DFT results

Formula & Symmetry & Case & Method & Remark & Result & lab value \\
\hline
Cd5SeTe4 & R3m & -1% biaxial strain in the (0001) plane & Stillinger-Weber (force field) & without LO-TO splitting & highest Γ-point phonon frequency 238 1/cm & - \\
TiS & P63/mmc & -1.2% uniaxial strain along [1-100] & DFT (PBEsol) & - & density of states within about 0.2 eV of the Fermi energy 0.533 states/eV per atom; mean magnitude of the group velocity on the Fermi surface 2.774 10⁵ m/s; elastic strain energy 0.946 meV per atom; tension-positive uniaxial stress -2.081 GPa & - \\
Sr₃Sc₂O₅Se & P4/mmm, no. 123 & - & DFT (PBEsol) & - & elastic tensor component C33 109.2 GPa; elastic tensor component C44 27.32 GPa; Poisson's ratio ν_H in the Hill approximation 0.304; polycrystalline longitudinal elastic wave velocity v_l 5.513 km s⁻¹; transverse wave speed c_T in a polycrystalline solid 2.925 km s⁻¹; Debye characteristic temperature from elastic data 384.2 K & - \\
ZnMg3SeTe3 & Pmm2 & - & DFT (PBEsol) & - & volume per atom 30.1 Å^3/atom & - \\
ZrSc7As4 & I-42m & - & WC & doubtful: it includes the strain energy of another functional's geometry & ΔH_f -1.04 eV per atom & - \\
α-vanadium(V) oxide & - & applied [010]–[100] shear of +0.75% & r2SCAN+D3(BJ)-ATM & - & lowest optical phonon frequency at Γ (imaginary shown as negative) 65.10 1/cm; mean electronic dielectric constant ε_∞ 5.134; n_avg (long-wavelength limit, mean over directions) 2.266 & unstrained V2O5 (Pmmn): electronic permittivity = 4, refractive index = 2.42 \\
hexagonal Ni₃Sn & - & [1-100] axis strained uniaxially by +1.2% & r2SCAN+SOC & - & density of states within about 0.2 eV of the Fermi energy 0.575 states/eV per atom; elastic strain energy 1.228 meV per atom; tension-positive uniaxial stress 2.531 GPa & - \\
CuCdAlS3 & Cm & - & DFT (PBEsol) & without LO-TO splitting & highest Γ-point phonon frequency 462 1/cm & - \\